zinc-blende GaAs (F-43m), Sb on Ga's site, in its lowest form at each charge; DFT-r2SCAN; isotropic principal value of the elastic dipole (positive if it expands the crystal) (charge +1, Fermi level at the valence band top): 8.5 eV
near-interface C_O with added F in a-SiO₂/a-InGaZnO₄ (model 2), 1.9 Å into the amorphous InGaZnO4 from interface 1; DFT-HSE06 (remark: one site in one model; a metastable level; the glass itself may hold the carrier; includes a wider rearrangement of the stack; its depth differs with its charge; this method missed its lab check); transition level above valence band of amorphous InGaZnO4 (+2/+1): 1.99 eV
bilayer of H-MoSeTe (Se-Mo-Te from the bottom) in AbA AcA stacking, sites lettered from the bottom, anions in capitals; r2SCAN+rVV10 (remark: not checked against measurements); energy relative to AbA BaB stacking: 82.12 meV per unit cell; interlayer spacing between the facing atomic planes: 4.007 Å; electrostatic potential step (vacuum above minus below): 1464.5 mV
initially bare Ag(100), after adsorbing 6.0 F per nm², reaction HF(g) → F(surface) + 1/2 H2(g), 1.33 nm² cell; r2SCAN+rVV10 (remark: this method missed its lab check); mean reaction energy (from zero up to this coverage): -0.17 eV
Si(100)(2×1) with 0.5 ML OH and 0.5 ML H paired on each dimer, with OH confined to one side of the row, C atom (in C4H12NSi; bonded to 3 H and C; one of 2 alike) of the adsorbed product of the step O-H* + SiH2(NEt2)2 → O-SiH2(NEt2)* + HNEt2, coverage 0.85 per nm²; HSE06 ΔSCF on r2SCAN+rVV10 geometries (remark: not checked against measurements; the surface is metastable, as it has a lower form; the product may have lower forms); core-level C 1s binding-energy shift (relative to C bonded to 3 H and C in gaseous SiH2(NEt2)2): -0.48 eV
wurtzite aluminum nitride, Ti incorporated on the Al sublattice, charge -1, 2 unpaired electrons, no free-carrier scattering, averaged over directions; r2SCAN + T-matrix and Boltzmann transport (remark: this method missed its lab check on dopants that give free carriers; the defect's scattering is probably a little low; leaves out scattering by the defect's spin or reorientation); lattice thermal conductivity at 300 K (1e17 defects/cm³): 343 W/(m K); lattice thermal conductivity at 300 K (1e18 defects/cm³): 335 W/(m K); lattice thermal conductivity at 300 K (1e19 defects/cm³): 283 W/(m K); lattice thermal conductivity at 300 K (1e20 defects/cm³): 156 W/(m K); lattice thermal conductivity at 300 K (1e21 defects/cm³): 57.8 W/(m K)
clean AlAs(110) surface, band of the skeletal bend at C bonded to As and three C (mixed with the C-As stretch of AsH bonded to Al and C; bend of AsH bonded to Al and C; the higher in wavenumber of 2 such; one mode per cell) at the reacting site after the step AsH2C(CH3)3(g) → AsHC(CH3)3* + H* (at two bonded surface atoms (bare Al and bare As)), 1.4 nm² cell; DFT-PBEsol (remark: the product may have lower forms); harmonic wavenumber: 503 cm-1
β-Ga2O3 (C2/m), Ca on Ga's site next to a vacancy of Ga, on the Ga site with 4 O neighbours at a mean 1.84 Å and the Ga site with 6 O neighbours at a mean 2.00 Å, net spin 2 μB at charge +2 and 1 μB at charge +1, in a metastable form at charge +2 and +1; DFT-HSE06 (remark: one charge is never the lowest (negative U); the same atoms are lower as another defect; may be a broken-symmetry spin state; the carrier's state changes on the way, so the curve is extrapolated; the carrier changes its orbital on the way; from an extrapolated curve; such barriers missed their lab check, and real ones can be far lower); classical capture barrier from the configuration-coordinate curves (electron capture at charge +2): 1.51 eV; Marcus capture barrier (electron capture at charge +2): 1.52 eV
free-standing Hf₀.₅Zr₀.₅O₂ slab (parent phase: monoclinic P21/c, orientation: (1̄11), cation layers: 6), Hf and Zr in alternate planes, bare, doped with 2 Ga for Hf and 1 O vacancy per 44 Å² cell, dopants in the second cation layer; one-shot HSE06 on r2SCAN+rVV10 orbitals and geometries (remark: not checked against measurements; includes a move of the O vacancy to the surface; the k-mesh can miss a band edge); ionisation energy (face near the dopants): 7.51 eV; ionisation energy (far face): 7.57 eV; electron affinity (face near the dopants): 2.33 eV; electron affinity (far face): 2.39 eV; calculated band gap (counting any surface states): 5.18 eV
P substituting for Si at the coincidence interface of tetragonal MoSi2(110) with Ta-terminated WC-type TaN(0001), one solute atom per 0.71 nm², matched at 4:9 surface cells, rotated by 0.1°, TaN strained by 2.8% and 2.5%; DFT-r2SCAN (remark: not checked against measurements; an idealized interface, with no sites tried inside the TaN; the host has moments that may be an artifact; the conductor would break within itself first); free-surface segregation energy from a substitutional site in bulk MoSi2 (negative if bound) (solute on the MoSi2 fracture surface): -0.37 eV
gaseous GaBr3(PMe3), name: tribromo(trimethylphosphine)gallium; G0W0@ωB97X-D3(BJ)//ωB97X-D3(BJ) (remark: not checked against measurements); binding energy of occupied level 8 (counted from the highest, with levels of like energy grouped): 14.9 eV; binding energy of occupied level 9 (counted from the highest, with levels of like energy grouped): 15.5 eV; binding energy of occupied level 10 (counted from the highest, with levels of like energy grouped): 16.1 eV; binding energy of occupied level 11 (counted from the highest, with levels of like energy grouped): 16.6 eV; binding energy of occupied level 12 (counted from the highest, with levels of like energy grouped): 19.2 eV; binding energy of occupied level 13 (counted from the highest, with levels of like energy grouped): 23.0 eV
copper (Cu) (Fm3̄m, cubic), ordered substitutional alloy with Ir occupying 1/16 of the Cu sites, neutral Cu15Ir cell of symmetry Im-3m, in tension along [110], other stresses relaxed; DFT-r2SCAN; distance between the Cu-Cu neighbours that the load stretches most (at 8.1% tensile strain): 2.788 Å; distance between the Cu-Cu neighbours that the load stretches most (at 8.8% tensile strain): 2.809 Å; distance between the Cu-Cu neighbours that the load stretches most (at 10% tensile strain): 2.850 Å